Compound & Symmetry & Method & Remark & Highest zone-center phonon [cm⁻¹] \\
\hline
tetragonal FeNi$_{9}$Cu$_{2}$ & P4/mmm, no. 123 & PET-OMat-S (machine-learned potential) & without LO-TO splitting & 286 \\
trigonal Fe$_{3}$Co$_{3}$Cu$_{4}$ & P3m1, no. 156 & EAM (force field) & without LO-TO splitting & 300 \\
TaCoSe5 & Cmcm & rVV10 & without LO-TO splitting & 238 \\
hexagonal V$_{4}$PbC$_{2}$As & P-6m2, no. 187 & DFT (PBEsol) & without LO-TO splitting & 669 \\